DFT results

cubic C in #227, O-N pair (OC–NC), 0 charge state, S = 1/2, symmetry close to Cs; PBEsol on HSE06 geometries; net spin on all the C atoms 0.89 electrons; net spin on all the N atoms 0.01 electrons; net spin on all the O atoms 0.11 electrons
beta-Ga2O3, Mg-C pair (MgGa–CO), charge state 0, S = 1/2, at the O site coordinated by 3 Ga (mean bond length 1.91 Å) and the Ga site coordinated by 6 O (mean bond length 2.00 Å), approximately C1 symmetry; DD-PBE0 on HSE06 geometries; net spin on all the C atoms 0.71 electrons; net spin on all the Ga atoms 0.04 electrons; net spin on all the Mg atoms 0.03 electrons; net spin on all the O atoms 0.22 electrons
4H-SiC, S-Ga pair (SC–GaSi), 4H, charge state 0, spin 1/2, hh configuration on C and Si sites, near-C1 symmetry; DD-PBE0 on HSE06 geometries (remark: may not be the lowest state of this charge; the cell is far too small for this state; sensitive to the k-mesh); net spin on all the C atoms 0.25 electrons; net spin on all the Ga atoms 0.00 electrons; net spin on all the S atoms 0.03 electrons; net spin on all the Si atoms 0.73 electrons
baddeleyite-type HfO2, Sr-C pair (SrHf–CO), q = -1, S = 1/2, 3-fold coordinated O site with a mean Hf–O distance of 2.08 Å, approximate C1 symmetry; PBEsol on HSE06 geometries; net spin on all the C atoms 0.66 electrons; net spin on all the Hf atoms 0.10 electrons; net spin on all the O atoms 0.24 electrons; net spin on all the Sr atoms 0.00 electrons